Calculated properties

With r²SCAN, we obtain for Au (gold) (under biaxial strain of -0.75% in the (111) plane) (remark: doubtful: two programs disagree under PBEsol) a power reflection coefficient at 589 nm of 73.41 %, an index of refraction at 589 nm of 0.660, an absorption index k at 589 nm of 2.679 and an index of refraction at 193 nm of 1.693. Experiment gives unstrained Au (Fm-3m) a refractive index of 0.2 (at 600 nm, interference layer reflectometry).

Calculations on AgSc2CSn (space group P4/mmm) with GGA-PBEsol yield a power reflection coefficient at 589 nm of 44.80 %, an index of refraction at 589 nm of 3.072, an absorption index k at 589 nm of 2.384, an index of refraction at 193 nm of 1.453 and an absorption index k at 193 nm of 1.683.

With r²SCAN, we obtain for PbBa4SeI2 (space group P2/m) (under biaxial strain of -1.5% in the (001) plane) a power reflection coefficient at 589 nm of 23.58 %, an index of refraction at 589 nm of 2.496, an absorption index k at 589 nm of 0.918, an index of refraction at 193 nm of 1.751 and an absorption index k at 193 nm of 1.392.

With DFT-LDA, we obtain for Hg4Se3S (space group Cc) (remark: doubtful: the cells may differ in a second way, such as a distortion that only some of them made, so their differences needn't come from the stated change) a power reflection coefficient at 589 nm of 37.34 %.